Computed values

According to ωB97X-D3(BJ), the gas-phase reaction Ir(acac)(cod) + CH3CH2I → Ir(C2H5)(acac)(cod)I (acac: acetylacetonate, cod: 1,5-cyclooctadiene) has an internuclear distance R(C-I) of the ruptured bond in the reaction product of 3.23 Å, a MBO of the broken C–I bond in the product of 0.03, an Ir-C distance in the product (new bond) of 2.14 Å, a product Mayer bond order for the newly created Ir–C bond of 0.95, an Ir-I distance in the product (new bond) of 2.65 Å and a product Mayer bond order for the newly created Ir–I bond of 0.89.